Task: estimate the PET-OMat-S (machine-learned potential) result for the (11-20) surface of wurtzite GaAs (P63mc) (10.0 Å film).
Answer: surface energy 0.48 J m⁻²
As measured, GaAs (zinc-blende, F-43m) has a surface energy of 0.86 J/m² ((110) face).

Task: estimate the GGA-PBE result for a 2D form of lead chloride iodide (PbICl) (remark: doubtful).
Answer: electron affinity χ 3.83 eV

Task: estimate the GGA-PBE result for Ba2AlAs(0 1 0) (#38) (10.2 Å film).
Answer: work function Φ 2.75 eV

Task: estimate the GGA-PBEsol result for CdZn4Se5 (#160).
Answer: unit cell dimension a 4.041 Å, c 49.84 Å, theoretical density 5.432 g/cm3, mean nearest-neighbor separation 2.455 Å and shortest interatomic distance 2.432 Å